## amorphous HfO2, reaction Hf-O + H2 → Hf-H + H-O of one molecule with one Hf-O bond, at one 1.92 Å bond picked for a low transition state, with the attacked Hf bonded to 7 O, and the leaving O to 2 Hf at an angle of 113° to the bond
PBE0-D3(BJ) on r2SCAN+rVV10 geometries results
remark: a learned potential made the glass
calculated zone-center band gap of the bare supercell before adding the molecule: 6.44 eV
calculated HOMO–LUMO gap of the reactant-complex cell at Γ: 6.49 eV

## bare Si(100) p(2×2) surface with tilted dimers, surface Si atom (bonded to 3 Si, and to O of the adsorbate; 0.3 Å below the adsorbate-free surface's top heavy atom) beside reacted WOCl4 (split into Cl2OW (on Si) and 2 × Cl (on Si)), adsorbed at a surface density of 0.85 × 10¹⁴ per cm²
r2SCAN on r2SCAN+rVV10 geometries results
remark: other products may be lower
Q_Bader of Si (ground state): 0.54 e
Bader charge of Si with the core hole (hole charge included): -0.21 e

## amorphous In-Ga oxide (In:Ga = 3:1), O atom (bonded to 4 In; 3.71 Å from the defect) at an O vacancy (charge +2; the missing O was bonded to 4 In; nearest metals In at 2.4 Å, In at 2.5 Å, In at 2.6 Å, In at 3.1 Å and In at 3.2 Å)
r2SCAN results
remark: such values missed their lab check; a learned potential made the glass; includes a lasting rearrangement of the glass
oxygen-17 quadrupolar coupling C_Q: -3.92 MHz
EFG asymmetry parameter η: 0.62

## polar orthorhombic (Pca21) ZrO2 with Al on 6.25% of the cation sites and compensating vacancies on 1.56% of the O sites, (001) film at -3% biaxial strain, one quasi-random Zr30Al2O63 cell
PBEsol results
remark: not checked against measurements
mean static dielectric constant at fixed strain: 26.6
through-thickness static dielectric constant at fixed strain: 33.4
mean optical dielectric constant: 5.42
static dielectric tensor component ε11 at fixed strain, with 1 along the long axis a: 20.9
ε22^S (static): 25.5
static dielectric constant along the polar c axis at fixed strain: 33.4

## amorphous SiBCN (hydrogen content 8 at.%, cell composition Si28B24N54C8H10), one H2O molecule, lowest-energy solute site in one amorphous cell, centred 1.9 Å from the nearest atom of the solute-free host, minimum solute–host separation r(O–B) = 1.61 Å
rev-vdW-DF2 on r2SCAN+rVV10 geometries results
remark: not checked against measurements; the glass is a bond-switching model; for the intact gas, which may also react with the glass
insertion energy (from the gas phase, negative when bound): -1.05 eV

## P at the (11-21)[1-100] symmetric tilt grain boundary in hcp Ru, 1.19 solute atoms per nm²
RPBE results
remark: the same calculation in r2SCAN missed its lab check
solute segregation energy from its most stable site in bulk Ru to the most favourable segregation site (negative for exothermic segregation): -1.10 eV

## gaseous NbFCl4
PBE0-D3(BJ) results
permanent electric dipole moment: 0.16 D
highest occupied molecular orbital eigenvalue, ε_HOMO: -9.34 eV
calculated energy difference between the LUMO and the HOMO: 5.35 eV
ZPE: 19.9 kJ/mol
absolute entropy at 298 K (standard state): 391 J/(mol K)
harmonic ν̃ of the most intense IR band: 442 cm⁻¹

## formation of RuH(dmbd)(OH)(CO)2 by gas-phase oxidative addition of H2O to Ru(dmbd)(CO)2, dmbd: 2,3-dimethylbutadiene
transition-state theory with Eckart tunneling on PW6B95-D3(BJ)//ωB97X-D3(BJ) results
remark: the same calculation in ωB97M-V missed its lab check on rates; part of the path wasn't followed, so the barrier may be higher; may be far slower at low pressure
log10(k∞/cm³ molecule⁻¹ s⁻¹) at 100 °C: -28.5
log10(k∞/cm³ molecule⁻¹ s⁻¹) at 200 °C: -25.4
log10(k∞/cm³ molecule⁻¹ s⁻¹) at 300 °C: -23.3
log10(k∞/cm³ molecule⁻¹ s⁻¹) at 400 °C: -21.8

## Rh(CH2CHCCH2)Cp adsorbed on Rh(111)
rev-vdW-DF2 results
adsorbate net charge from Bader charge analysis: -0.03 e
work function change upon adsorption at one adsorbate per 1.57 nm²: -0.99 eV
highest adsorbate normal-mode frequency (harmonic approximation): 3156 cm⁻¹

## clean Mo(110) surface, reaction BuCCH → C6H9* + H* (by C-H scission; BuCCH = 1-hexyne), 10 Pa gas pressure, 1.12 nm² cell
transition-state theory on rev-vdW-DF2//r2SCAN+rVV10 results
remark: this method missed its lab check on sticking probabilities
Arrhenius parameter Ea for the rate constant from the adsorbed state at 250 °C: 0.95 eV
log10 of the rate constant from the adsorbed state in s⁻¹ at 250 °C: 4.3
log10 of the rate constant of the reverse reaction in s⁻¹ at 250 °C: 3.1
log10 of the reaction probability at 250 °C: 0.0

## InGaZnO4 (amorphous, low density, 5.53 g/cm³), Ga atom (bonded to 4 O; 2.66 Å from the defect) at an O vacancy holding two H (charge 0; as two H on metals; the missing O was bonded to 2 In, 1 Ga and 1 Zn; nearest metals Ga at 1.7 Å, Zn at 2.1 Å, In at 2.5 Å, In at 2.8 Å and Ga at 2.9 Å)
HSE06 on r2SCAN geometries results
remark: such values missed their lab check; a learned potential made the glass
⁷¹Ga quadrupole coupling constant (C_Q): 16.5 MHz

## gaseous LuOF, name: fluorooxolutetium
ωB97M-V//ωB97X-D3(BJ) results
remark: not checked against measurements
vertical ionization potential: 8.93 eV
ionization energy (adiabatic): 8.39 eV
vertical EA: 1.38 eV
adiabatic electron affinity Eea: 1.48 eV
vertical detachment energy (VDE) of the anion: 1.53 eV

## TS of the protolysis TaF5(g) + CH3OH(g) → Ta(CH3O)F4(g) + HF(g), along the singlet reaction coordinate
ωB97X-D3(BJ) results
length of the forming H–F bond: 1.05 Å
Mayer bond order (MBO) of the H–F bond being formed: 0.65

## Ta in Im-3m, In on Ta's site at the top of the slip by 1/2[1-11] on (110)
PBEsol on r2SCAN geometries results
remark: not checked against measurements
segregation energy at the site closest to the fault plane (negative = bound): 0.007 eV

## rutile SnO2(110) fluorinated to 4.7 bridging and 4.7 terminal F atoms nm⁻², surface F atom (bonded to Sn; level with the surface's top heavy atom; one of 6 alike)
HSE06 ΔSCF on r2SCAN+rVV10 geometries results
remark: its lab check passed, but had no case like this
binding energy Eb of the fluorine 1s level with respect to the vacuum level on a scale anchored to one measured peak: 691.03 eV

## Si0.5Ge0.5(100)-(2×1) with the dangling bond of every dimer atom saturated by one H, C atom (in CH3; bonded to 3 H, and to Si of the surface) of reacted GaMe3 (split into C2H6Ga (on Ge) and CH3 (on Si)), adsorbed at a surface density of 0.82 × 10¹⁴ per cm²
r2SCAN+rVV10 results
remark: one random arrangement of the alloy; other products may be lower
minimum bond distance r_min(C–H): 1.09 Å
distance from C to its farthest bonded H neighbor: 1.10 Å
C–Si bond length to the surface: 1.89 Å
vertical distance above the highest heavy atom of the adsorbate-free surface: 1.7 Å

## intermediate of the gas-phase ligand exchange Cu(iPr-amd) + AlH3 → CuH + AlH2(iPr-amd), singlet, with both the old and the new bonds; iPr-amd: N,N'-diisopropylacetamidinate
ωB97M-V//ωB97X-D3(BJ) results
remark: not checked against measurements
ΔH_298 with respect to the isolated reactants: -271.5 kJ/mol

## gaseous bis(1-dimethylamino-2-propoxo)nickel (Ni(dmap)2), C atom (bonded to 3 H and C; one of 2 alike), isolated molecule
RPBE ΔSCF on r2SCAN+rVV10 geometries results
remark: its lab check passed, but lacked some of these elements
binding energy Eb of the carbon 1s level with respect to the vacuum level on a scale anchored to one measured peak: 289.82 eV
EB(C 1s) − EB(C 1s of C bonded to 4 H in gas-phase CH4): -1.02 eV

## non-crystalline Al2O3 with 7.2 surface OH groups per square nanometer, reaction Zr(NMe2)4 → Zr(NMe2)3* + NMe2* (Zr(NMe2)4 = tetrakis(dimethylamido)zirconium), cell footprint 1.11 nm²
optB88-vdW//r2SCAN+rVV10 results
remark: r2SCAN+rVV10 missed its lab check on barriers; crowded by its periodic images; one patch of a glass that a learned potential made; other bonds change too; the saddle may be that of another motion; the slab has a lower form
TS energy relative to separated reactants: -1.28 eV

## CoCl2 + BH3 → CoHCl + BH2Cl (gas-phase ligand exchange)
PBE0-D3(BJ)//ωB97X-D3(BJ) results
remark: not checked against measurements
H(products) − H(reactants) at 298 K: 51.0 kJ/mol

## β-molybdenum disilicide in P6222, #180, K_i
DD-RSH-CAM results
remark: the guest may have taken a host atom's site; this charge state isn't settled
nearest-neighbour K–Si distance, charge state +1: 2.65 Å
nearest-neighbour K–Si distance, charge state -3: 2.53 Å

## gas-phase reaction AlH2(CH3) → Al(CH3) + H2
r2SCAN+rVV10//PBE0-D3(BJ) results
remark: the same calculation in ωB97M-V missed its lab check on main-group barriers
enthalpy of activation at 298 K for a single step: 262.1 kJ/mol

## cobalt disilicide, densely packed step exposing a triangular microfacet (step B) on the (111) facet, fluorite structure, unreconstructed, terraces terminated by a complete Si-Co-Si trilayer, single-layer step, from vicinal (553) with terrace width 14.1 Å, third most stable edge termination in PBEsol at mid-range chemical potentials, lowest-coordinated atom 4-fold Co, Si deficit of 1 per period relative to bulk plus terraces
RPBE on rescaled PBEsol geometries results
remark: the same calculation in r2SCAN+rVV10 missed its lab check
E_step per period (μ halfway between the pure-element limits): 1162 meV
E_step per unit length (μ midway between the pure-element limits): 305.3 meV/Å
ledge energy per edge period in equilibrium with a pure cobalt reservoir: 845 meV
ledge energy per edge period in equilibrium with a pure silicon reservoir: 1480 meV

## wet-etch step in which HF2⁻(aq) breaks the Ge-Ge bond of Ge(GeH3)(SiH3)(OH)-GeH3 (cluster model of SiGe), reactants plus 3 explicit H2O, etchant conc. 1 M, direct non-adduct route
ωB97M-V/C-PCM//B3LYP-D4 results
remark: this method missed its lab check; no saddle was found, so a constrained structure stands in for it
Gibbs energy at 25 °C of transition state 1 (Ge–F formation with Ge–Ge scission) with respect to the infinitely separated reactants: 122.8 kJ/mol

## HCl on Al-terminated θ-CuAl2(001) with 9.6 preadsorbed Cl atoms per nm², 1.46 nm² of surface per periodic cell
rev-vdW-DF2 results
remark: the surface itself rearranges; the layer has a lower arrangement that the search missed; may include a further rebuilding of the surface
Cl-H bond length of the adsorbed species: 1.31 Å

## polar orthorhombic (Pca21) Hf0.5Zr0.5O2 with Ga on 6.25% of the cation sites and compensating vacancies on 1.56% of the O sites, clamped to the polar phase's (001) plane at +1% biaxial strain, in its own lowest orientation, one quasi-random Hf15Zr15Ga2O63 cell
r2SCAN+rVV10 results
effective coordination number of O: 3.3
mean bond distance of O to its bonded neighbours: 2.124 Å

## amorphous phase of In-Ga-Zn-O with 1:1:4 cation stoichiometry, O atom (neighbours Ga at 1.81 Å (which has 3 O), Zn at 1.99 Å (5 O), In at 2.12 Å (5 O); 2.75 Å from the defect) at an O vacancy holding two H (charge 0; as two H on metals; the missing O was bonded to 1 Ga and 2 Zn; nearest metals Zn at 1.8 Å, Zn at 1.9 Å, Ga at 2.4 Å, Zn at 3.3 Å and Ga at 3.3 Å)
r2SCAN results
remark: not checked against measurements; a learned potential made the glass; with the core hole its sign may differ
initial-state ΔBE(O 1s) vs. the O mean in the defect-free film: -0.39 eV
ΔEB(O 1s, initial state) with respect to the same site in the defect-free cell: -0.87 eV

## amorphous In-Ga oxide (In:Ga = 2:1), O atom (bonded to 1 In and 2 Ga; 2.87 Å from the defect) at an O vacancy (charge 0; the missing O was bonded to 1 In and 2 Ga; nearest metals In at 1.7 Å, Ga at 1.8 Å, Ga at 2.5 Å, Ga at 3.3 Å and In at 3.4 Å)
r2SCAN results
remark: not checked against measurements; a learned potential made the glass; includes a lasting rearrangement of the glass; with the core hole its sign may differ
initial-state ΔBE(O 1s) vs. the O mean in the defect-free film: -0.03 eV
ΔEB(O 1s, initial state) with respect to the same site in the defect-free cell: 0.21 eV

## NiSi(010) (clean surface, Pnma indexing, b = shortest axis), C atom (in C3NiO3; bonded to O and Ni, and to Ni of the surface) of reacted Ni(CO)4 (split into C3NiO3 (on Ni and Si) and CO (on Ni)), adsorbed at a surface density of 0.89 × 10¹⁴ per cm²
PBEsol ΔSCF on r2SCAN+rVV10 geometries results
remark: its lab check passed, but had no case like this; the thin slab distorts; the surface is metastable, as it has a lower form; other products may be lower
Fermi-referenced C 1s XPS binding energy calibrated to a single measured peak: 286.16 eV

## GaAs(110) surface terminated by one OH per top-layer Ga and one H per top-layer As, reaction O-H* + SiMe3(NMe2) → O-SiMe3* + HNMe2 (first ligand exchange), cell cross-section 1.35 nm² parallel to the surface
RPBE//r2SCAN+rVV10 results
remark: r2SCAN+rVV10 missed its lab check on barriers
energy barrier measured from the adsorbed state: 1.04 eV
transition state energy with respect to the isolated reactants: 1.26 eV
reverse barrier from the adsorbed products: 1.58 eV
Ea,overall incl. desorption (largest energy increase from any state to a later one): 1.26 eV

## non-crystalline SiO2 with 4.1 surface OH groups per square nanometer, reaction O-H* + Hf(MeCp)2Me(OMe) → O-Hf(MeCp)2Me* + MeOH (Hf(MeCp)2Me(OMe) = methoxo(methyl)bis(methylcyclopentadienyl)hafnium) at a full inhibitor layer of (dimethylamino)trimethylsilane (bound by SiMe3(NMe2) + H* → SiC3H9* + C2H7N; 2.8 per nm²), less one molecule per cell,, cell footprint 1.45 nm²
r2SCAN+rVV10 results
remark: not checked against measurements; one patch of a glass that a learned potential made; the slab has a lower form
final-state energy with products adsorbed, relative to reactants at infinite separation: -0.45 eV

## Ca3Ni7B2 in R-3m, r2SCAN structure
LAK results
⟨vF⟩: 3.69 ×10⁵ m/s